Relaxed structures from a DFT study of As on Si's site near the interface of SiO2 on Si0.75Ge0.25(001) strained to Si

They can include metastable forms and reference structures, such as a clean host or a free molecule. Learned potentials proposed many of the starting structures, and made any amorphous part.

A periodic cell (AsGe40H12O138Si225, net moment 1 μB), relaxed in HSE06:
416
Lattice="10.8886 10.8886 0 -10.8886 10.8886 0 0.5327 0.1803 30.2467" pbc="T T T"
O -8.06 8.195 0.178
O 2.828 8.194 0.171
O -2.554 2.709 0.279
O -2.551 13.598 0.276
Si 1.669 7.101 0.609
Si -6.941 9.317 0.649
Si 3.95 9.314 0.64
Si -6.475 15.018 0.637
Si 4.418 15.017 0.638
Si 1.671 17.989 0.613
Si 1.284 1.277 0.72
Si 1.293 12.157 0.71
Si -3.421 7.376 0.787
Si -1.729 9.109 0.76
Si -3.629 12.454 0.775
Si 7.257 12.451 0.773
Si -3.42 18.261 0.784
Si -1.731 19.994 0.76
Si -1.444 3.782 0.862
Si -1.435 14.666 0.858
Si 2.832 5.425 1.86
Si 2.835 16.311 1.861
Si -2.563 5.522 1.996
Si -5.294 8.204 1.959
Si 0.105 8.204 1.978
Si 5.596 8.202 1.953
Si -8.063 10.921 1.982
Si 2.833 10.919 1.976
Si -2.557 16.408 1.991
Si 0.104 19.091 1.978
Si 8.305 10.849 2.103
Si -2.583 10.851 2.106
Si -5.204 13.657 2.052
Si 5.685 13.654 2.054
Si 0.068 2.617 2.187
Si 0.071 13.493 2.18
Si 1.523 4.074 3.323
Si -6.672 6.78 3.27
Si 4.219 6.782 3.265
Si 1.486 9.549 3.347
Si -6.671 12.295 3.321
Si 4.219 12.292 3.322
Si 1.523 14.955 3.318
Si -3.888 4.143 3.404
Si -1.177 6.808 3.385
Si -9.408 9.548 3.352
Si 6.869 9.549 3.41
Si -4.019 9.551 3.414
Si -3.885 15.033 3.4
Si -1.177 17.694 3.383
Si -1.258 12.171 3.521
Si 9.628 12.172 3.518
Si -8.007 8.171 4.665
Si -2.577 8.188 4.719
Si 2.886 8.173 4.66
Si -8 13.648 4.718
Si 2.889 13.645 4.717
Ge -5.34 16.34 4.744
Ge 5.545 16.337 4.748
Si -2.579 19.075 4.716
Si -2.568 2.754 4.781
Ge 0.159 5.413 4.76
Ge 0.144 10.823 4.837
Ge -5.369 10.918 4.783
Ge 5.522 10.915 4.782
Si -2.566 13.645 4.78
Ge 0.159 16.297 4.756
Ge 0.136 21.712 4.84
Ge -3.931 6.835 6.149
Ge 1.555 6.832 6.129
Si -6.718 9.505 6.134
Si 4.173 9.505 6.134
Ge -3.932 17.727 6.149
Ge 1.548 17.716 6.133
Si -1.21 4.059 6.17
Si -1.254 9.479 6.185
Ge -9.358 12.281 6.153
Ge -3.946 12.299 6.174
Ge 1.532 12.282 6.156
Ge 6.941 12.294 6.175
Si -6.68 14.971 6.151
Si -1.21 14.95 6.172
Si 4.205 14.966 6.155
Si -1.264 20.367 6.188
Si -2.566 5.421 7.519
Si 2.891 5.448 7.538
Si -5.333 8.198 7.523
Si 0.134 8.152 7.526
Si 5.555 8.2 7.527
Si -8.027 10.871 7.53
Si -2.569 10.89 7.534
Si 2.864 10.868 7.531
Si 8.307 10.882 7.545
Si 5.56 13.644 7.548
Si -5.325 13.654 7.546
Si -2.566 16.316 7.52
Si 2.886 16.331 7.542
Si 0.126 19.042 7.529
Si 0.136 2.728 7.555
Si 0.138 13.62 7.557
Si 1.534 4.071 8.879
Si -1.215 6.784 8.868
Si 4.217 6.837 8.906
Si -3.937 9.531 8.869
Si 1.496 9.509 8.88
Si 6.933 9.532 8.893
Si -6.687 12.274 8.857
Si -1.24 12.27 8.912
Si 4.199 12.268 8.867
Si 9.647 12.26 8.909
Si -3.92 14.973 8.896
Si 1.53 14.958 8.891
Si 6.968 14.962 8.892
Si -1.226 17.683 8.878
Si 4.216 17.721 8.902
Si 1.494 20.398 8.878
Si -2.565 8.158 10.2
Ge -5.316 10.921 10.231
Si -2.582 19.049 10.223
Ge 0.136 5.398 10.265
Si 2.857 8.195 10.278
Ge 0.123 10.864 10.277
Ge 5.541 10.909 10.27
Si -7.99 13.633 10.256
Si -2.573 13.646 10.299
Si 2.895 13.623 10.265
Si 8.307 13.623 10.296
Ge -5.296 16.336 10.284
Ge 0.135 16.303 10.269
Ge 5.591 16.326 10.274
Si 2.862 19.087 10.272
Ge 0.122 21.749 10.281
Si -1.272 9.475 11.624
Si 9.611 9.478 11.637
Si -6.665 9.568 11.624
Si -1.21 4.046 11.691
Ge -3.876 6.819 11.667
Ge 1.521 6.787 11.679
Si 4.172 9.566 11.675
Ge -9.34 12.263 11.655
Ge -3.98 12.308 11.701
Ge 1.539 12.26 11.669
Ge 6.903 12.294 11.717
Si -6.655 14.96 11.677
Si -1.218 14.973 11.705
Si 4.235 14.954 11.675
Ge -3.902 17.725 11.703
Ge 1.524 17.687 11.686
Si 0.15 2.686 13.048
Si 0.054 8.113 13.003
Si -5.291 8.233 12.952
Si 5.547 8.23 13.001
Si -2.637 10.821 12.972
Si 8.232 10.8 13.001
Si -7.941 10.929 13.05
Si 0.16 13.615 13.038
Si 0.066 19.024 13.018
Si -2.527 5.418 13.073
Si 2.916 5.412 13.064
Si 2.86 10.901 13.12
Si -2.53 16.345 13.111
Si 2.935 16.313 13.06
Si -5.336 13.686 13.152
Si 5.538 13.67 13.159
Si -1.264 12.183 14.237
Si 1.551 20.348 14.21
Si 1.428 9.439 14.31
Si 9.618 12.135 14.274
Si 4.328 17.759 14.321
Si 1.556 4.031 14.395
Si 4.259 6.871 14.365
Si -3.988 9.52 14.396
Si 6.861 9.521 14.44
Si 1.565 14.95 14.4
Si -1.24 6.801 14.479
Si -6.689 12.322 14.541
Si 4.166 12.31 14.545
Si -3.894 15.028 14.491
Si 7.01 15.007 14.474
Si -1.241 17.739 14.525
Si 0.223 21.693 15.5
Si 0.019 10.765 15.581
Si 2.882 19.056 15.613
Si 2.805 8.152 15.692
Si -2.499 13.541 15.684
Si 8.389 13.527 15.696
Ge 0.207 5.407 15.784
Ge -5.071 5.733 15.814
Ge 5.746 5.707 15.836
Si -2.621 8.213 15.793
Ge 0.213 16.323 15.802
Si 3.002 2.95 15.947
Si 8.191 8.196 15.855
Ge -5.287 10.914 15.861
Ge 5.551 10.92 15.897
Si 3.019 13.859 15.941
O 1.123 1.08 16.182
O 1.069 11.786 16.313
O -0.259 20.839 16.808
Si -0.822 3.645 16.977
Si -6.905 9.613 17.048
Si -0.808 14.525 16.963
Si 4.244 15.485 17.044
Si 1.889 17.498 17.028
Si 4.18 4.577 17.072
Si 1.807 6.57 17.101
Si 3.955 9.594 17.098
Si -1.472 9.758 17.069
Si -3.589 12.048 17.12
Si 7.245 12.088 17.137
Si 0.813 2.062 17.449
Si 9.156 9.611 17.383
Si 0.809 12.914 17.446
O 2.317 13.526 17.441
O 2.322 2.671 17.481
Ge 6.886 7.1 17.53
Ge -3.947 7.18 17.505
O 3.019 5.606 17.627
O -2.517 10.909 17.62
O 3.077 16.506 17.584
H -7.87 10.533 17.71
O 8.298 10.956 17.671
H 3.015 10.512 17.795
H -1.288 4.044 18.314
O -5.907 14.848 18.346
H -1.282 14.883 18.309
O 5.022 14.912 18.348
O 1.091 7.213 18.412
O -0.896 8.968 18.384
O -4.132 12.874 18.414
O 6.764 12.945 18.432
Si 5.312 8.537 18.637
Si -5.563 8.567 18.602
O 0.329 1.233 18.751
O 0.309 12.142 18.776
O -1.52 19.76 18.833
Si -4.627 14.246 19.109
Si 6.304 14.329 19.12
O -3.346 4.492 19.178
O -1.299 6.439 19.206
Si -0.256 7.69 19.152
O -3.396 15.298 19.194
As -0.267 18.518 19.177
O -1.328 17.105 19.326
Si -2.874 6.04 19.404
Si -2.94 16.843 19.431
O 5.882 9.85 19.462
O -4.979 9.853 19.456
O -6.162 7.543 19.744
O 4.729 7.527 19.798
Si 0.004 1.208 20.332
Si 0.027 12.16 20.362
O 0.164 8.18 20.631
O -5.11 13.929 20.598
O 5.816 14.026 20.611
O 9.301 12.048 20.692
O -1.56 12.095 20.73
O 0.633 2.556 20.93
O 0.659 13.528 20.906
O 0.023 18.94 20.869
O 0.637 21.602 20.915
O -3.124 6.332 20.995
Si -5.253 10.391 20.963
Si 5.593 10.423 20.953
O 0.7 10.814 20.976
O 4.622 11.709 21.011
O -3.266 17.209 20.985
O -6.283 11.627 21.059
O -7.681 13.811 21.272
O 3.239 13.893 21.27
Si -6.326 7.655 21.356
Si 4.515 7.69 21.399
O -3.851 10.902 21.55
Si -6.224 13.186 21.486
Si 4.695 13.258 21.474
O 1.558 4.938 21.645
Si 0.048 9.468 21.6
O 7.001 10.892 21.56
O 1.568 15.89 21.642
O 2.994 7.256 21.724
O 3.032 18.171 21.707
Si -0.023 20.339 21.693
Si 1.737 3.318 21.818
O -5.916 9.163 21.792
O 4.857 9.232 21.78
Si -2.3 11.158 21.837
Si 8.543 11.186 21.849
Si 1.761 14.272 21.809
O -1.532 9.736 21.85
O 9.313 9.777 21.995
O -5.38 6.63 22.156
O 5.471 6.739 22.278
Si -3.879 6.104 22.416
Si -3.937 17.015 22.444
Si 2.289 6.061 22.552
Si 2.305 17.003 22.555
O -3.9 4.551 22.891
O -3.986 15.452 22.881
O 0.782 9.172 22.998
O -5.713 13.39 23.008
O 5.203 13.43 23.003
O 0.77 20.137 23.079
O 8.643 11.976 23.246
O 1.472 2.817 23.325
O -2.173 11.855 23.279
O 1.488 13.752 23.308
O 3.434 5.25 23.355
O 3.438 16.18 23.361
O 1.291 6.69 23.648
O -3.229 6.971 23.621
O -3.192 17.838 23.62
O 1.326 17.643 23.655
Si -4.735 14.377 23.84
Si 6.18 14.405 23.851
H 1.902 3.252 24.065
H 1.93 14.164 24.055
Si 0.634 8.069 24.165
Si 0.647 18.994 24.212
O -0.908 7.777 24.446
O -0.887 18.661 24.491
Si -2.812 12.111 24.73
Si 8.056 12.137 24.733
O -3.706 13.456 24.671
O 7.147 13.474 24.745
Si 3.885 5.125 24.889
Si -2.325 7.238 24.935
O -5.61 15.214 24.911
O 5.303 15.28 24.891
Si 3.889 16.04 24.892
Si -2.314 18.12 24.947
O 7.193 10.813 25.144
O -3.707 10.818 25.165
O 4.052 6.581 25.55
O 1.321 8.606 25.506
O 2.696 4.244 25.558
O 2.719 15.126 25.551
O 4.026 17.487 25.578
O 1.332 19.503 25.562
O -1.579 12.36 25.742
O 9.312 12.358 25.726
O -2.148 5.843 25.752
O -2.148 16.725 25.766
O -2.941 8.384 25.908
O 7.94 8.379 25.906
O -5.454 8.842 25.966
O 5.431 8.844 25.958
H 2.792 10.593 26.046
H -8.082 10.608 26.075
Si -4.013 9.573 26.163
Si 6.875 9.575 26.151
O 0.751 2.692 26.413
O 0.753 13.591 26.406
Si 4.534 7.671 26.645
Si 2.117 9.435 26.641
Si -6.354 7.68 26.668
Si -8.754 9.455 26.683
Si -0.749 2.246 26.867
Si 2.021 3.579 26.863
Si -0.742 13.139 26.874
Si 2.025 14.475 26.855
O -1.537 3.627 27.212
Si -1.913 5.208 27.222
O -1.533 14.515 27.229
Si -1.915 16.095 27.237
O -7.64 8.431 27.303
O 3.229 8.407 27.261
O 6.914 10.212 27.646
O -7.761 13.53 27.565
O 3.123 13.537 27.57
O -3.974 10.202 27.662
O -5.581 15.051 27.664
O 5.308 15.053 27.66
O -5.498 6.844 27.77
O 5.384 6.843 27.759
O 1.078 9.965 27.766
O 1.62 15.68 27.836
O 1.099 20.88 27.805
O 1.621 4.776 27.855
O -0.699 6.038 27.93
O -0.705 16.93 27.948
O -5.524 12.352 28.004
O 5.359 12.353 28.001
O -3.282 5.393 28.052
O -0.555 12.076 28.089
O 10.314 12.074 28.087
O -3.287 16.28 28.062
Si -6.32 13.732 28.26
Si 4.568 13.735 28.259
Si -4.868 16.354 28.333
Si 6.027 16.352 28.334
Si -4.734 11.139 28.74
Si 6.154 11.14 28.731
Si 0.576 5.545 28.807
Si 0.129 10.776 28.792
Si 11.004 10.788 28.807
Si 0.58 16.434 28.807
O -0.964 9.755 29.427
O 9.917 9.751 29.426
O 1.388 6.742 29.527
O 1.393 17.628 29.529
H -3.165 7.312 29.601
O -5.773 10.211 29.565
O 5.119 10.205 29.554
H -3.165 18.2 29.598
O -3.66 11.839 29.714
O 7.224 11.841 29.709
O -6.49 14.048 29.84
O 4.401 14.049 29.839
O 0.01 4.49 29.877
O 0.027 15.369 29.875
O -5.121 16.274 29.938
O 5.781 16.267 29.939
H 2.378 2.384 29.985
H 2.381 13.282 29.988
O -9.969 11.273 30.116
O 0.965 11.25 30.086

A periodic cell (AsGe40H12O138Si225, charge -1), relaxed in HSE06:
416
Lattice="10.8886 10.8886 0 -10.8886 10.8886 0 0.5327 0.1803 30.2467" pbc="T T T"
O -8.049 8.193 0.183
O 2.826 8.194 0.167
O -2.559 2.709 0.283
O -2.542 13.596 0.271
Si 1.669 7.098 0.605
Si 3.949 9.312 0.642
Si -6.467 15.005 0.631
Si 1.69 17.982 0.625
Si -6.931 9.316 0.653
Si -9.598 12.153 0.71
Si 1.294 12.159 0.723
Si 4.429 15.001 0.65
Si -3.418 7.372 0.786
Si -1.723 9.103 0.759
Si -3.619 12.449 0.768
Si 7.26 12.447 0.784
Si -3.419 18.258 0.785
Si -1.725 19.984 0.765
Si -1.448 3.778 0.873
Si -1.422 14.656 0.864
Si 2.837 5.42 1.848
Si 2.846 16.304 1.869
Si -2.565 5.521 2.003
Si -5.288 8.201 1.962
Si 0.108 8.2 1.979
Si 5.595 8.2 1.952
Si -8.057 10.921 1.982
Si 2.833 10.916 1.981
Si -5.199 13.648 2.048
Si -2.552 16.404 1.985
Si 0.112 19.085 1.981
Si -2.577 10.849 2.102
Si 8.31 10.844 2.105
Si 5.69 13.646 2.069
Si 0.07 2.606 2.18
Si 0.072 13.488 2.197
Si 1.523 4.072 3.312
Si -6.668 6.781 3.275
Si 4.215 6.781 3.261
Si -6.669 12.296 3.323
Si 4.216 12.29 3.33
Si 1.523 14.957 3.324
Si -3.889 4.145 3.412
Si -1.177 6.809 3.386
Si 1.482 9.549 3.35
Si 6.866 9.55 3.41
Si -9.408 9.551 3.352
Si -4.016 9.555 3.412
Si -3.886 15.033 3.394
Si -1.178 17.694 3.384
Si -1.263 12.168 3.527
Si 9.628 12.171 3.519
Si -8.007 8.175 4.664
Si -2.576 8.194 4.716
Si 2.883 8.173 4.66
Si 2.885 13.647 4.721
Si -8.002 13.654 4.713
Ge -5.342 16.342 4.739
Si -2.582 19.077 4.714
Si -2.567 2.755 4.783
Ge 0.162 5.414 4.755
Ge 0.139 10.824 4.842
Ge -5.367 10.92 4.782
Ge 5.52 10.914 4.785
Si -2.571 13.648 4.78
Ge 0.157 16.3 4.759
Ge 5.544 16.34 4.755
Ge 0.135 21.715 4.841
Ge -3.933 6.846 6.145
Ge 1.548 6.838 6.131
Si -6.72 9.511 6.131
Si 4.165 9.508 6.135
Si -6.686 14.979 6.149
Ge -3.938 17.733 6.147
Ge 1.543 17.724 6.133
Si -1.211 4.066 6.166
Si -1.264 9.488 6.19
Ge -9.364 12.293 6.15
Ge -3.952 12.305 6.175
Ge 1.524 12.288 6.157
Ge 6.934 12.3 6.176
Si -1.217 14.954 6.171
Si 4.198 14.973 6.157
Si -1.271 20.373 6.187
Si -2.566 5.435 7.508
Si 2.885 5.457 7.54
Si -5.336 8.206 7.52
Si 0.13 8.168 7.527
Si 5.548 8.207 7.527
Si -8.032 10.881 7.522
Si -2.583 10.896 7.541
Si 2.857 10.877 7.53
Si 8.3 10.89 7.544
Si -5.333 13.662 7.542
Si 5.552 13.653 7.547
Si -2.573 16.323 7.516
Si 2.878 16.338 7.542
Si 0.119 19.05 7.526
Si 0.132 2.742 7.556
Si 0.129 13.625 7.557
Si 1.524 4.087 8.885
Si -1.226 6.807 8.86
Si 4.209 6.848 8.91
Si -3.96 9.544 8.879
Si 1.489 9.528 8.885
Si 6.922 9.544 8.892
Si -6.699 12.285 8.852
Si -1.25 12.275 8.912
Si 4.185 12.28 8.867
Si 9.637 12.276 8.905
Si -3.929 14.981 8.89
Si 1.518 14.967 8.89
Si 6.96 14.983 8.876
Si -1.234 17.691 8.874
Si 4.212 17.732 8.894
Si 1.488 20.411 8.868
Si -2.576 8.174 10.199
Ge -5.354 10.926 10.244
Si -2.591 19.058 10.215
Ge 0.131 5.439 10.259
Si 2.856 8.219 10.281
Ge 0.116 10.881 10.288
Ge 5.531 10.928 10.268
Si -7.996 13.645 10.254
Si -2.589 13.648 10.292
Si 2.878 13.633 10.268
Si 8.296 13.654 10.28
Ge -5.301 16.345 10.282
Ge 0.121 16.309 10.267
Ge 5.584 16.337 10.266
Si 2.855 19.099 10.258
Ge 0.116 21.764 10.269
Si -1.287 9.491 11.628
Si 9.607 9.49 11.618
Si -6.719 9.585 11.647
Ge -9.351 12.279 11.648
Si -1.233 4.097 11.668
Ge -3.9 6.844 11.66
Ge 1.514 6.824 11.686
Si 4.168 9.59 11.685
Ge -4.001 12.31 11.69
Ge 1.517 12.289 11.689
Ge 6.882 12.339 11.7
Si -6.658 14.969 11.676
Si -1.235 14.972 11.694
Si 4.22 14.972 11.666
Ge -3.902 17.728 11.7
Ge 1.526 17.698 11.664
Si -5.325 8.246 12.947
Si 8.244 10.858 12.949
Si 0.153 2.756 12.998
Si 0.051 8.152 13.022
Si 5.565 8.254 12.994
Si -2.66 10.833 12.967
Si 0.059 19.019 12.987
Si 2.925 5.448 13.052
Si -2.551 5.454 13.069
Si -8.023 10.927 13.094
Si 2.853 10.932 13.13
Si 0.124 13.634 13.062
Si -5.348 13.681 13.149
Si -2.545 16.33 13.103
Si 2.912 16.316 13.05
Si 5.511 13.699 13.165
Si -1.331 12.213 14.248
Si 9.625 12.224 14.201
Si 1.415 9.494 14.34
Si 4.283 17.781 14.308
Si 1.431 20.363 14.276
Si 1.549 4.076 14.37
Si 4.273 6.895 14.362
Si -4.016 9.53 14.382
Si 6.902 9.576 14.388
Si 1.517 14.995 14.407
Si -1.253 6.827 14.478
Si -6.714 12.316 14.531
Si -3.88 14.983 14.49
Si 6.973 15.056 14.472
Si -1.196 17.697 14.477
Si 4.132 12.353 14.57
Si 10.914 10.818 15.541
Si -0.014 10.835 15.594
Si 8.378 13.57 15.647
Si 2.829 19.057 15.61
Si 2.81 8.182 15.681
Si 8.344 8.29 15.727
Ge 0.199 5.431 15.779
Ge 5.782 5.7 15.8
Ge -5.129 5.763 15.823
Si -2.636 8.24 15.785
Si -2.459 13.59 15.765
Si 3.002 2.989 15.901
Ge -5.315 10.907 15.858
Ge 5.573 10.949 15.856
Ge 0.147 16.272 15.869
Si 2.924 13.894 15.963
O 1.066 0.922 16.323
O 0.956 11.938 16.299
Si -0.822 3.64 16.945
Si -6.939 9.602 17.05
Si 1.823 17.524 17.045
Si 4.178 4.613 17.051
Si 1.8 6.606 17.09
Si 3.993 9.616 17.067
Si -1.497 9.793 17.07
Si 9.454 9.845 17.055
Si -3.634 12.064 17.12
Si 7.282 12.096 17.088
Si 4.174 15.511 17.051
Ge 6.96 7.239 17.325
Si -1.045 14.721 17.251
O 2.311 2.679 17.415
Si 0.617 13.08 17.435
O 2.163 13.652 17.441
Si 0.812 2.052 17.455
Ge -3.969 7.212 17.496
O 3.015 5.64 17.603
O -2.573 10.907 17.629
O 8.359 10.963 17.577
O 3.031 16.555 17.598
H -7.882 10.538 17.714
H 3.07 10.539 17.785
H -1.29 4.029 18.285
O -5.98 14.833 18.329
O 4.991 14.907 18.326
O 1.314 18.403 18.327
O 1.086 7.248 18.405
O -0.922 8.981 18.377
O -4.289 12.791 18.428
O 6.777 12.947 18.383
O -0.708 20.151 18.395
Si -5.594 8.576 18.621
Si 5.387 8.566 18.582
O -2.845 17.449 18.597
O 0.227 12.17 18.742
O 0.372 1.325 18.833
O -3.369 4.497 19.134
Si -0.279 7.699 19.132
Si 6.289 14.324 19.071
O -1.305 6.434 19.153
Si -4.811 14.125 19.174
As -0.171 18.671 19.235
Si -2.881 6.04 19.365
O 5.971 9.86 19.421
O -5.083 9.878 19.5
O -3.6 15.107 19.49
O 4.82 7.532 19.723
Si -2.598 16.342 19.746
O -6.114 7.505 19.761
H -1.209 15.917 19.861
Si -0.035 12.176 20.321
Si -0.005 1.448 20.393
O 0.104 8.175 20.63
O -5.452 13.768 20.59
O 5.812 14.003 20.566
O 0.67 19.477 20.567
O -1.617 12.135 20.731
O 9.295 12.145 20.694
O 0.449 2.91 20.87
Si 5.703 10.395 20.929
O 0.621 10.813 20.926
O 0.639 13.509 20.907
O -3.089 6.308 20.971
Si -5.317 10.357 21.031
O 4.701 11.654 21.011
O -10.122 11.169 21.222
O -2.903 16.989 21.229
Si 4.662 7.656 21.333
O -6.457 11.479 21.25
O 3.24 13.805 21.254
Si -6.272 7.581 21.372
Si 4.717 13.215 21.442
O 2.977 2.765 21.544
O 7.107 10.849 21.546
O 1.663 5.091 21.575
Si -0.035 9.483 21.569
O -3.926 10.973 21.552
Si -6.432 13.055 21.62
O 1.604 15.846 21.629
Si 0.241 20.585 21.649
O 3.131 7.327 21.72
O 3.088 18.117 21.731
O 5.044 9.171 21.763
O -1.618 9.754 21.811
O 9.504 9.768 21.753
Si 8.651 11.144 21.802
Si -2.364 11.192 21.822
Si 1.769 14.223 21.791
Si 1.57 3.489 21.866
O -5.824 9.06 21.862
O 5.6 6.616 22.112
O -5.344 6.525 22.159
Si -3.822 6.053 22.396
Si 2.387 6.16 22.538
Si -3.854 16.887 22.512
Si 2.32 16.964 22.55
O -3.821 4.498 22.869
O 0.687 9.22 22.982
O 5.232 13.408 22.966
O -4.016 15.336 22.962
O -5.792 13.309 23.088
O 0.836 20.197 23.098
O 8.773 11.795 23.271
O -2.209 11.865 23.278
O 1.503 13.719 23.3
O 1.053 3.176 23.361
O 3.478 5.292 23.359
O 3.423 16.136 23.39
O 1.386 6.79 23.628
O -3.167 6.928 23.597
O 1.289 17.644 23.58
Si 6.234 14.357 23.809
O -3.299 17.762 23.76
Si -4.802 14.287 23.906
H 1.977 14.117 24.033
H 1.578 3.458 24.114
Si 0.649 8.121 24.156
Si 0.622 18.995 24.154
O -0.938 18.692 24.357
O -0.859 7.729 24.505
Si -2.821 12.074 24.747
Si 8.119 12.06 24.713
O 7.212 13.397 24.658
O -3.779 13.372 24.754
Si 3.868 5.119 24.903
Si -2.296 7.189 24.935
O 5.357 15.228 24.858
Si 3.937 15.982 24.895
O -5.669 15.147 24.966
Si -2.294 18.109 24.969
O -3.666 10.746 25.17
O 7.227 10.768 25.159
O 2.635 4.281 25.548
O 1.354 8.707 25.469
O 4.068 6.564 25.577
O 2.781 15.066 25.576
O 4.079 17.43 25.578
O 1.259 19.416 25.565
O -2.141 5.787 25.744
O 9.34 12.319 25.739
O -1.576 12.355 25.741
O -2.021 16.731 25.784
O -2.94 8.316 25.917
O 7.997 8.358 25.967
O -5.447 8.811 25.983
O 5.472 8.813 25.975
H -8.13 10.526 25.999
H 2.851 10.638 26.108
Si -3.995 9.52 26.176
Si 6.913 9.544 26.179
O 0.762 2.674 26.431
O 0.766 13.57 26.404
Si 2.15 9.468 26.648
Si 2.097 20.276 26.646
Si -6.349 7.643 26.668
Si 4.551 7.66 26.662
Si -0.737 2.219 26.879
Si 2.025 3.577 26.865
Si -0.732 13.127 26.873
Si 2.042 14.443 26.865
O -1.537 3.592 27.227
Si -1.911 5.173 27.222
O -1.508 14.508 27.245
O -7.662 8.377 27.265
O 3.242 8.41 27.253
Si -1.872 16.092 27.258
O -7.725 13.538 27.527
O 3.118 13.5 27.61
O -3.96 10.17 27.668
O 6.932 10.198 27.667
O -5.538 15.038 27.672
O 5.295 15.04 27.664
O -5.502 6.828 27.794
O 5.385 6.834 27.789
O 1.101 9.968 27.778
O 1.631 15.662 27.828
O 1.096 20.844 27.786
O 1.632 4.752 27.886
O -0.695 6.011 27.921
O -3.282 5.368 28.047
O -5.511 12.335 27.999
O 5.375 12.344 27.998
O -3.265 16.295 28.039
O -0.685 16.92 28.008
O -0.55 12.064 28.088
O 10.331 12.053 28.102
Si -6.295 13.723 28.249
Si 4.572 13.715 28.272
Si -4.842 16.347 28.34
Si 6.029 16.332 28.34
Si -4.719 11.122 28.736
Si 6.162 11.131 28.74
Si 0.576 5.536 28.814
Si 0.141 10.772 28.798
Si 11.021 10.757 28.805
Si 0.615 16.41 28.829
O -0.951 9.745 29.426
O 9.928 9.732 29.43
O 1.382 6.743 29.523
O 1.433 17.605 29.538
H -3.165 7.305 29.601
O -5.762 10.204 29.566
O 5.115 10.204 29.555
H -3.163 18.205 29.597
O -3.645 11.832 29.704
O 7.225 11.836 29.721
O -6.487 14.042 29.827
O 0.004 4.494 29.89
O 4.42 14.027 29.853
O 0.075 15.338 29.898
O 5.795 16.243 29.947
O -5.086 16.253 29.946
H 2.373 2.376 29.97
H 2.381 13.291 30.008
O -9.932 11.237 30.104
O 0.964 11.257 30.094
